Computed values

[r2SCAN] TiMoAl6 in P4/mmm, point defect Br_i: change in cell volume induced by one extra bromine atom = 38.2 Å³, difference in total cell magnetic moment (with minus without one interstitial Br atom) = 0.00 Bohr magnetons
[HSE06] Ca3Au2Bi2 in Immm: computed electronic band gap = 0.0 eV
[r²SCAN+rVV10] AuBiSb in C2, point defect V_Bi^{0}, Bi-rich: ΔE_f = 0.8 eV
[r²SCAN+rVV10] ordered In0.25Ga0.75Se in P3m1: computed electronic band gap = 1.2 eV
[r2SCAN] Ni2Co3O8 in C2/m, (100) surface plane: γ_surf = 0.9 J/m²
[r²SCANh] Ga16Al16BiAs31 in Fmm2: net magnetization = 0.0 μB/atom
[B3LYP] ScAl26P27 in F-43m: computed electronic band gap = 3.0 eV
[HSE06] RbPt2S3 in R-3m: computed electronic band gap = 2.2 eV
[r2SCAN] orthorhombic NaTaO3 in Pnma, (110) surface plane: ionization energy = 5.4 eV
[r2SCAN] Ag5In2O6 in P-31m: V/N = 14 Å^3/atom
[HSE06] CaLaCrMoO6 in Pc: highest magnetic moment on any atom = 2.36 Bohr magnetons, spontaneous magnetization = 0.10 T, magnetic energy difference ΔE = E_other − E_FM (lowest-energy other order) = -66 meV per magnetic atom
[r2SCAN] ZrTaC in Pnma: net magnetization = 0.0 μB/atom
[r2SCAN] Mg3TiNi2 in Fd-3m, (100) surface plane, no spin: γ_surf = 1.6 J/m²
[HSE06] Sr2SiO4 in Pnma: formation enthalpy = -3.1 eV/atom [experiment: formation enthalpy -2305 kJ/mol (orthorhombic, 298 K)]
[r2SCAN] Sc3SbTe2 in Immm, (010) surface plane: r²SCAN adsorption energy E_ads of molecularly adsorbed H2 = -0.19 eV
[HSE06] brannerite-type CdV2O6 in C2/m: computed electronic band gap = 3.7 eV